{"compound": "4H-SiC", "space_group": "P63mc", "system": "Ru on Si's site, 4H polytype, charge -1, spin 1/2, on the hexagonal site of Si, about Cs symmetry, nucleus: Ru with 4 C at 2.00 to 2.07 Å, part of the defect and with the most spin", "method": "r2SCAN on HSE06 geometries", "remark": "transition-metal guests' couplings missed their lab check; the orbital term is left out, and may be large", "one third of the trace of the ¹⁰¹Ru hyperfine tensor [MHz]": 30.6, "¹⁰¹Ru anisotropic hyperfine constant b (A∥ = a + 2b) [MHz]": -26.2}